HSE06-D3//r²SCAN+rVV10 run on HfCl4 adsorbed on α-cristobalite SiO2(101) with 4.9 Si-CH3 per nm², coverage 0.61 per nm², intact (remark: not checked against measurements) finished: ΔE_ads (negative means binding) = -0.44 eV